Computed values

DFT (r2SCAN) predicts that Mg segregated to the coincidence interface between Ru(0001) and O-terminated alpha-quartz SiO<sub>2</sub>(0001) (1 solute per 0.82 nm², 13:4 surface unit cell match, twist angle 13.9°, SiO<sub>2</sub> strain -0.9% and -0.9%) (remark: not checked against measurements; an idealized interface, with no sites tried inside the SiO2; a lower, rearranged form isn't counted) has a ΔE<sub>seg</sub> for the most stable segregation site, bulk Ru substitutional reference (negative = attractive) of -3.69 eV.

DFT (r2SCAN) gives hcp Ru (11-21)[1-100] symmetric tilt grain boundary containing Re (substitutional solute on the Ru sublattice at the boundary plane, 0.84 nm²/solute) (remark: this method missed its lab check) an energy of the segregated solute minus that of the solute on a substitutional site in bulk Ru of -0.02 eV.